Calculated properties

harmonic transition-state theory on rev-vdW-DF2 gives the reaction TaCp2* → Ta(cyclo[CCHCHCHCH])(Cp)* + H* on Si-terminated TaSi2(10-12) (remark: this method missed its lab check on barriers; the surface itself rearranges) a lg(k_fwd/s⁻¹) at 200 °C of 9.8, a lg(k_fwd/s⁻¹) at 300 °C of 10.3, a lg(k_fwd/s⁻¹) at 400 °C of 10.6 and a common logarithm of the rate constant of the back reaction in s⁻¹ per site, at 300 °C and unit coverages of 1.4.
HISS predicts that V_N near the Si₃N₄/Si(111) interface (within a-Si₃N₄, 5.1 Å beyond interface 2, first shell of 3 Si) (remark: one site in one model; one charge is only metastable; not converged with the cell's size; the same calculation in HSE06 missed its lab check) has an E(+1/0) − E_V, with E_V of Si of 2.13 eV.
PBEsol predicts that Sb on Au's site in Au [Fm-3m] (remark: this method missed its lab check) has a V_rel of 7.1 Å³, a rate of change of formation energy with (111) in-plane biaxial tensile strain of -49 meV/% and a slope of defect formation energy vs. axial tensile strain, uniaxial stress in the [100] direction of -6 meV/%.
r2SCAN predicts that an O atom (bonded to 2 In, 1 Ga and 1 Zn; 2.59 Å from the defect) at an O vacancy holding one H (charge +1; as H on metal; the missing O was bonded to 2 Ga and 1 Zn; nearest metals Zn at 2.0 Å, Ga at 2.5 Å, Ga at 3.3 Å, In at 3.6 Å and In at 3.7 Å) in low-density amorphous structure of InGaZnO₄ at 4.75 grams per cubic centimetre (remark: such values missed their lab check; a learned potential made the glass; includes a lasting rearrangement of the glass) has an electric quadrupole coupling constant C_Q of the O-17 nucleus of 4.46 MHz and an electric field gradient asymmetry parameter of 0.36.
binary-encounter-Bethe (BEB) theory on Hartree-Fock orbitals with an ωB97M-V threshold gives gaseous Zr(NH2)(NMe2)2 (name: amidobis(dimethylamido)zirconium) (remark: not checked against measurements; Hartree-Fock's electronic state may differ from DFT's) a maximum total electron ionization cross section σ_max of 23.3 Å² and an incident electron energy at maximum ionization cross section of 74 eV.
r2SCAN+rVV10 gives the reaction Hf(NMe2)4 → C8H23HfN4* + H* (by C-H scission; Hf(NMe2)4 = tetrakis(dimethylamido)hafnium) at a full inhibitor layer of aniline (bound by aniline → C6H6N* + ½ H2; 1.9 per nm²), less one molecule per cell, on clean (0001) facet of Ru (supercell area of 1.57 nm²) a net Bader charge of the reacting Ru atom at the TS of 0.04 e, a net Bader charge of the reacting C atom at the TS of 0.23 e and a net Bader charge of the reacting H atom at the TS of -0.03 e.
CCSD(T)//ωB97X-D3(BJ) predicts that the gas-phase DEA pathway of MnI(CO)₂ with MnI(CO)⁻ as the ionic fragment and CO as the neutral fragment (remark: not checked against measurements) has a reaction threshold energy from thermochemistry at 0 K of -0.71 eV.
rev-vdW-DF2 predicts that Cr single atom on pristine 1H-phase TaS₂ monolayer, free-standing (at the relaxed adatom position) has a Cr Bader charge of 0.90 e, a closest Cr–S distance of 2.18 angstrom and a closest Cr–Ta distance of 2.89 angstrom.
rev-vdW-DF2 gives HexSH adsorbed on bare θ-TaN(0001), ending in Ta (non-dissociative adsorption, θ = 1.12 nm⁻²) (remark: the same calculation in r2SCAN+rVV10 missed its lab check; the surface is metastable, as it has a lower form; at best metastable, as a reacted form is lower in r2SCAN+rVV10) an adsorption energy, negative when adsorption is favourable of -2.44 eV.
HSE06 gives Ru at a substitutional site in carbon (C) [No. 227] (uncharged) (remark: from a small supercell, whose images affect the defect strongly) a ruthenium–carbon distance for the 4 closest carbon neighbors of 1.80 angstrom and a Ru–C bond-stretching stiffness for each of the 4 C atoms closest to Ru of 32.7 eV/Å².
HSE06 gives S at a substitutional site in diamond cubic silicon [No. 227] (charge +1, spin 1/2, about C3v symmetry, nucleus: Si with 4 Si at 2.35 to 2.37 Å, 3.77 Å from the atom with the most spin, mean of 6 alike) (remark: the isotropic part lacks core polarization) a ²⁹Si principal hyperfine coupling constant (smallest in magnitude) of -10.2 MHz, an intermediate-magnitude principal value of the ²⁹Si hyperfine tensor of -10.9 MHz and a largest-magnitude principal component of A(²⁹Si) of -12.6 MHz.
r2SCAN ΔSCF on r2SCAN+rVV10 geometries predicts that a C atom (in C4H10AlO; bonded to 3 H and C; one of 2 alike) of the adsorbed product of the step O-H* + AlMe2(OiPr) → O-AlMe(OiPr)* + CH4 on low-cristobalite SiO₂ (101) facet terminated by single silanols at 4.9/nm² (at a coverage of 0.61/nm²) (remark: its lab check passed, but had no case like this; the product may have lower forms) has a BE(C 1s) relative to E_vac of the surface prior to adsorption (single-line experimental calibration) of 289.87 eV.
r2SCAN gives an ordinary bond between two C atoms close to where SiO₂ meets the polar faces of 4H-SiC (interface model 4) (1.1 Å into the 4H-SiC from interface 1, the Si face, (0001), of 4H-SiC against SiO2, total charge +1, reaction: among the atoms of C-H-C, a step that breaks C-H and forms C-C and O-H) (remark: one path at one site in one model; the products have a lower arrangement; not checked against measurements) an energy difference between final and initial states, E_f − E_i of 0.25 eV.
r2SCAN on HSE06 geometries gives F on N's site next to a vacancy of Ga in wurtzite GaN [P63mc] (charge 0, spin 1/2, about C1 symmetry) a spin population summed over all F atoms of 0.00 electrons, a spin population summed over all Ga atoms of -0.02 electrons and a spin population summed over all N atoms of 1.02 electrons.
r2SCAN+rVV10 predicts that SiHMe3 adsorbed on fluorinated monoclinic ZrO2(-111), with 18.0 F per nm² (non-dissociative adsorption, θ = 0.75 nm⁻²) (remark: the surface is metastable, as it has a lower form; a bond of the surface opens) has a min. d(H–Zr), adsorbate H to surface Zr of 2.18 angstrom, a largest change in silicon-hydrogen bond length on adsorption of 0.046 angstrom and a largest change in silicon-carbon bond length on adsorption of -0.015 angstrom.
r2SCAN+rVV10 predicts that a surface Rh atom (bonded to 9 Rh, and to B of the adsorbate; 0.1 Å below the adsorbate-free surface's top heavy atom) beside intact adsorbed BCl3 on uncovered (111) face of rhodium (at a coverage of 1.01/nm²) (remark: at best metastable, as a reacted form is lower) has a shortest Rh-Rh bond distance of 2.62 angstrom, a longest Rh–Rh bond of 2.72 angstrom and an interatomic distance of the Rh-B bond (substrate to adsorbate) of 2.02 angstrom.
transition-state theory on optB88-vdW//r2SCAN+rVV10 gives the reaction OH* + tBuCOOH → O2CtBu* + H2O (tBuCOOH = pivalic acid) on amorphous HfO₂ with 6.7 OH/nm² (lateral cell area 1.19 nm², under 10 Pa of gas) (remark: r2SCAN+rVV10 missed its lab check on sticking probabilities; an upper limit; no saddle was found; one patch of a glass that a learned potential made; with estimated vibrations) a lg of the reactive collision probability at the surface at 250 °C of 0.0.
optB88-vdW//rev-vdW-DF2 predicts that Cu(111) with adsorbed N₂ (remark: the same calculation in rev-vdW-DF2 missed its lab check) has a surface binding energy of the adsorbate, E_b (negative if bound) of -0.10 eV and an E_form using NH₃ gas and H₂ gas as references of 1.44 eV.
r2SCAN+SOC + Boltzmann transport with a constant relaxation time gives La2Rh2Cd [P4/mbm] (r2SCAN structure) (remark: the same calculation in r2SCAN missed its lab check on Hall coefficients for a constant mean free path) an ordinary Hall coefficient for B ∥ a and ω_cτ ≪ 1 at 295 K (R_H < 0 for electrons) of -5.13 ×10⁻¹⁰ m³/C, a low-field ordinary Hall coefficient R_H at 295 K for B ∥ c of -9.09 ×10⁻¹⁰ m³/C and an ordinary R_H at 295 K (low-field limit, directional average, negative if electron-like) of -6.45 ×10⁻¹⁰ m³/C.
ωB97X-D3(BJ) gives gaseous GeH2(C2H4) (name: (ethylene)dihydridogermanium) a charge on the Ge atom from Hirshfeld population analysis (HPA) of 0.07 e, a Hirshfeld partial charge of each terminal H ligand at the Ge center of -0.09 e and a Hirshfeld partial charge on the coordinated ethylene of 0.11 e.
harmonic transition-state theory on RPBE//rev-vdW-DF2 predicts that the reaction SiCl2* → SiCl* + Cl* on Ni-terminated δ-Ni2Si(100) (axes b < a < c) has a lg(k_fwd/s⁻¹) at 200 °C of 11.7, a lg(k_fwd/s⁻¹) at 300 °C of 11.9, a lg(k_fwd/s⁻¹) at 400 °C of 12.0, a common logarithm of the rate constant of the back reaction in s⁻¹ per site, at 300 °C and unit coverages of 8.6 and a reactive sticking coefficient at 300 °C (log10) of 0.0.
CCSD(T)//PBE0-D3(BJ) gives the gas-phase reaction In(OiPr)3 → In(OH)(OiPr)2 + propene (remark: not checked against measurements) a H_TS − H_reactants at 298 K, single step of 254.2 kJ mol⁻¹.
HSE06 predicts that Ge on Al's site in ScAl7N8 [Cm] (an ordered alloy, on the 2a site with 4 N neighbours at a mean 1.91 Å) (remark: a charge may not be stable; the host's gap may be too narrow; this method missed its lab check) has a (−/3−) level relative to the valence band maximum of 5.31 eV and a (−/3−) level's depth below the conduction band minimum of 0.07 eV.
r2SCAN+rVV10 gives a surface W atom (bonded to 10 W, and to Si of the adsorbate; 0.1 Å above the adsorbate-free surface's top heavy atom) beside reacted SiH2I2 (split into SiH2 (on W) and 2 × I (on W)) on bare W(110) (coverage 0.88 per nm²) (remark: other products may be lower) a shortest W-W bond distance of 2.72 angstrom, a longest W–W bond of 3.19 angstrom and an interatomic distance of the W-Si bond (substrate to adsorbate) of 2.67 angstrom.